Task: estimate the LAK on r²SCAN geometries result for an O atom (bonded to 1 Ga and 2 Zn; 3.74 Å from the defect) at interstitial H (charge -1; as H on metal; nearest metals Zn at 1.7 Å, Zn at 1.8 Å, Zn at 3.5 Å, Ga at 3.6 Å and In at 3.7 Å) in amorphous InGaZnO4 of low density (5.24 g/cm³) (remark: such values missed their lab check; a learned potential made the glass; usually not the lowest form at this charge; includes a lasting rearrangement of the glass).
Answer: ¹⁷O C_Q 4.20 MHz

Task: estimate the rev-vdW-DF2 result for loss of one H atom from adsorbed CH4 to the surface, forming CH3* and H*, on Si-terminated Mo5Si3(110) (remark: this method missed its lab check).
Answer: reaction barrier measured from the adsorbed reactant 1.07 eV and transition-state energy referenced to the vapor-phase reactant 0.92 eV